[r2SCAN] Ti2Co2Ni2GaAl in P-4m2, neutral Al vacancy, 32-atom cell, from the pure elements: formation energy = 3.90 eV
[r2SCAN] Sr₂PtAl in R3m, rhombohedral: formation energy = -0.71 eV per atom
[r2SCAN] LaCu₂F₆ (010) in C2/m, monoclinic, 4.1 Å thin film: work function = 4.97 eV
[PBEsol] MnPt₄Ni₅ in P4/m, tetragonal: calculated band gap = 0.00 eV
[r2SCAN+D3(BJ)] tantalum(IV) telluride in R3m, rhombohedral, sheet, 3-layer: work function = 5.06 eV
[PBEsol] Rb₂TiBr₄I₂ (010) in C2/m, monoclinic, 7.5 Å thin film: surface energy = 0.07 J/m²
[r2SCAN-L] ScTa2Ga4 in I4/mmm: density of states within about 0.2 eV of the Fermi level = 0.374 states/eV per atom
[r2SCAN] Mg₄IrCu in I422, tetragonal, Cd_{Mg} center, 1 in every 32 substituted: lattice constant a = 6.340 Å, lattice constant c = 5.371 Å, mean distance from the doped site to its 15 nearest neighbours = 3.145 Å, change in volume per atom = 0.101 %